Computed values

Compound, System, Method, Remark, Thermodynamic charge-state transition energy (+1/0) measured from the valence band top of 4H-SiC [eV]
"C dangling bond (backed by three C, a C on a Si site of the top layer) with As in place of the C near the interface of SiO2 on the polar faces of 4H-SiC (model 4)", "distance from interface 1 1.1 Å, within 4H-SiC, (0001) Si-face in contact with SiO₂", HISS, one site in one model; the same calculation in HSE06 missed its lab check, 0.46
interstitial C near the interface of Al2O3 on 4H-SiC(0001), "5.4 Å into the 4H-SiC from interface 2, the C face, (000-1), of 4H-SiC against Al2O3, bonded to 1 C + 2 Si at charge +2, bonded to 4 Si at charge -2", TASK, one site in one model; the same calculation in HSE06 missed its lab check, 1.35